Relaxed structures from a DFT study of a free-standing (010) film of 6 cation layers cut from non-polar orthorhombic (Pbcn) Hf0.5Zr0.5O2; indexed on a 4.9 × 5.7 × 5.2 Å cell, Hf and Zr in alternate planes, bare

They can include metastable forms, forms that only their symmetry keeps from distorting, and reference structures, such as a clean host or a free molecule. Many lattices were held, and may come from another functional. Learned potentials proposed many of the starting structures, and made any amorphous part.

A film (6 Hf, 24 O and 6 Zr atoms), relaxed in r2SCAN+rVV10:
36
Lattice="4.9491 0 0 0 5.2088 0 0 0 29.4" pbc="T T F"
O 1.351 1.081 7.009
O 3.882 3.536 7.199
Hf 0.159 5.001 7.927
Zr 2.608 2.279 8.098
O 1.369 3.718 8.765
O 3.673 0.687 9.036
O 1.199 0.954 9.625
O 3.541 3.141 9.934
Hf 2.307 4.686 10.512
Zr 4.77 1.848 10.87
O 1.082 3.386 11.425
O 3.737 0.233 11.804
O 1.26 0.609 12.235
O 3.907 2.7 12.653
Hf 0.2 4.274 13.165
Zr 2.667 1.39 13.564
O 1.413 2.956 14.087
O 3.71 4.996 14.497
O 1.233 0.18 14.885
O 3.514 2.249 15.34
Hf 2.283 3.824 15.832
Zr 4.762 0.94 16.235
O 1.064 2.515 16.764
O 3.711 4.563 17.151
O 1.234 4.948 17.578
O 3.91 1.809 18.01
Hf 0.186 3.374 18.521
Zr 2.648 0.518 18.896
O 1.419 2.095 19.462
O 3.715 4.188 19.764
O 1.239 4.52 20.355
O 3.571 1.472 20.672
Hf 2.348 2.956 21.247
Zr 4.8 0.23 21.543
O 1.077 1.739 22.203
O 3.542 4.144 22.391
